* (110)-oriented Sc5SnBi4 surface (I4/m), t_film = 13.2 Å: DFT (r2SCAN) surface energy 0.8 J m⁻²
* (010)-oriented CoAl2Si2 surface (C2/m), t_film = 3.7 Å: vdW-DF3-opt1 calculated energy band gap 0.0 eV
* ZnWO4 (P2/c), As substituting for W, 1 in 4: DFT-PBEsol net μ_spin per cell 1 μB, largest local magnetic moment (spin contribution) 0.218 μB
* Ti2SnPtSe8 (C2/m), sheet, 2 layers: r2SCAN+SOC electron affinity (EA) 5.4 eV
* (11-20)-oriented RbCrVCl6 surface (P312), t_film = 6.2 Å: DFT-PBEsol valence band maximum below the vacuum level 5.1 eV
* MgHf2Pd9 (P4/mmm), Li substituting for Pd (site 2 of 4), 1 in 18: hybrid DFT (HSE06) energy of substitution 0.6 eV
* ThRh2B2C (I4/mmm), (100) surface, 7.7 Å film: DFT-PBEsol surface energy 2.4 J m⁻²
* Sc4IrAl3 (Pmmm), Sc_Ir (q = 0) center, vs. pure elements, 32 atoms/cell: DFT-PBEsol E_f 2.9 eV